First-principles data

full-Heusler ScPd2Sn was studied in the Boltzmann equation for a metal (r²SCAN, scaled by Ziman's formula, with PBEsol's spin-orbit correction), where its r2SCAN Ziman electron-phonon resistivity at 77 K, SOC-corrected where applicable equals 11.29 μΩ·cm. Within the Boltzmann equation for a metal (r²SCAN, scaled by Ziman's formula, with PBEsol's spin-orbit correction), trigonal Sc3PtCu2 (space group P-3m1) is found to have a r2SCAN Ziman electron-phonon resistivity at 77 K, SOC-corrected where applicable of 8.76 μΩ·cm.